First-principles data

At the r²SCAN level, LaMn2N3 (space group Immm) shows a formation energy of -0.98 eV/atom.